Simulation summary

| formula | symmetry | case | functional | cell volume per atom [Å³ per atom] |
|---|---|---|---|---|
| triclinic K8Sr8BiV7O32 | P1, no. 1 | - | DFT-r2SCAN | 15.7 |
| Cu13BeO | P-3m1 | - | DFT-r2SCAN | 11.4 |
| rhombohedral NaHf4Ta5C8Sb2 | R-3m, no. 166 | - | DFT-r2SCAN | 13.8 |
| hexagonal TaNb2N3 | P-6m2, no. 187 | - | DFT-PBEsol | 10.7 |
| NiZnAs | F-43m | - | revTPSS | 14.6 |
| tetragonal Pt2CuAl | P4/mmm, no. 123 | - | DFT-r2SCAN | 13.8 |
| Li2Mo3Te4 | P-1 | no spin | r²SCAN+rVV10 | 22.3 |
| monoclinic LiAg3Se2 | P21, no. 4 | - | r²SCAN+rVV10 | 18.8 |